## tetragonal Al3 Cu4 Ga1 in P4/mmm
MS1 results
density of states within about 0.2 eV of the Fermi level: 0.263 states/eV per atom

## orthorhombic Ag1 W5 in Cmmm, -1% biaxial strain in the (001) plane
BEEF-vdW results
density of states within about 0.2 eV of the Fermi level: 0.842 states/eV per atom
energy relative to the unstrained cell: 4.706 meV/atom
mean in-plane stress, positive in tension: -4.663 GPa